Calculated properties

Crystal & Symmetry & System & Theory & Remark & Average residual resistivity per at.% over crystal directions, dilute limit [μΩ cm per at.%] \\
\hline
CuAl2 & I4/mcm, #140 & B interstitial & PBEsol + defect scattering theory & not checked against measurements & 5.68 \\